Computed values

Crystal & Space group & Case & Theory & EA [eV] & experiment \\
\hline
chalcopyrite CuGaSe2 & I-42d & (110) surface, 8.0 Å film & DFT-PBE & 4.13 & CuGaSe2 (I-42d): electron affinity = 4 eV \\